DFT results

## Hg$_{2}$Pt$_{2}$O$_{7}$ [Fd$\bar{3}$m], +2% uniaxial deformation along [001]
PET-OMAD-S (machine-learned potential) results
strain energy: 2.764 meV/atom
uniaxial tensile stress (negative in compression): 3.751 GPa

## Pb$_{2}$SiGeN$_{4}$ [P3m1], +1% (0001) biaxial strain
r²SCAN+rVV10 results
strain energy: 3.158 meV/atom
mean biaxial stress (tension positive): 3.128 GPa

## ordered Ge$_{0.875}$Sn$_{0.125}$ [P3m1], +1.5% (0001) biaxial strain
SevenNet-l3i5 (machine-learned potential) results
strain energy: 3.097 meV/atom
mean biaxial stress (tension positive): 1.286 GPa

## Ge$_{4}$N$_{4}$OS [Cm], +1% uniaxial deformation along [010]
SevenNet-0 (machine-learned potential) results
strain energy: 0.573 meV/atom
uniaxial tensile stress (negative in compression): 1.229 GPa

## PtFeGe$_{2}$ [P2$_{1}$], (001) biaxial strain, ε$_{∥}$ = +2.4%, ε$_{⊥}$ = 0
PET-OMat-S (machine-learned potential) results
strain energy: 11.49 meV/atom
mean biaxial stress (tension positive): 4.787 GPa

## ordered Hf$_{0.25}$Ti$_{0.75}$N [P4/mmm], -0.5% (001) biaxial strain
SevenNet-0 (machine-learned potential) results
strain energy: 1.161 meV/atom
mean biaxial stress (tension positive): -3.661 GPa

## bismuth telluroiodide, freestanding sheet, ε$_{biax}$ = -1% in plane
r2SCAN results
strain energy: 1.616 meV/atom
average in-plane stress (tensile positive): -0.405 N/m

## AlBiTiScO$_{6}$ [R3], -0.8% (0001) biaxial strain
CHGNet 0.3.0 (machine-learned potential) results
strain energy: 1.023 meV/atom
mean biaxial stress (tension positive): -1.683 GPa

## rhombohedral bismuth ferrite, -3% [1$\bar{1}$00] uniaxial strain, lateral dimensions fixed
CHGNet 0.3.0 (machine-learned potential) results
strain energy: 5.960 meV/atom
uniaxial tensile stress (negative in compression): -5.066 GPa

## rorisite (CaFCl) [P4/nmm], +1.2% (100) biaxial strain
PET-MAD-S 1.6 (machine-learned potential) results
strain energy: 1.352 meV/atom
mean biaxial stress (tension positive): 1.035 GPa

## PbSi$_{5}$C$_{6}$ [P3m1], +1.6% (10$\bar{1}$0) biaxial strain
GFN1-xTB (tight binding) results
strain energy: 7.667 meV/atom
mean biaxial stress (tension positive): 6.178 GPa

## zinc-blende mercury selenide [F$\bar{4}$3m], (001) biaxial strain, ε$_{∥}$ = +4.5%, ε$_{⊥}$ = 0
MACE-MPA-0 (machine-learned potential) results
strain energy: 32.02 meV/atom
mean biaxial stress (tension positive): 3.417 GPa

## AlB2-type lutetium diboride, -1.5% (0001) biaxial strain
PET-MAD-S 1.6 (machine-learned potential) results
strain energy: 5.435 meV/atom
mean biaxial stress (tension positive): -5.416 GPa

## ScBSe3 [I-4m2], +3% biaxial strain in the (001) plane
PET-MAD-S 1.6 (machine-learned potential) results
strain energy: 22.55 meV/atom
mean biaxial stress (tension positive): 5.492 GPa

## ZrNbSi$_{2}$O$_{8}$ [I$\bar{4}$m2], +1.2% uniaxial deformation along [001]
PET-OMat-S (machine-learned potential) results
strain energy: 1.779 meV/atom
uniaxial tensile stress (negative in compression): 4.212 GPa

## InGaScAlO6 [R3], -1.5% uniaxial strain along [0001]
MACE-MPA-0 (machine-learned potential) results
strain energy: 1.651 meV/atom
uniaxial tensile stress (negative in compression): -3.195 GPa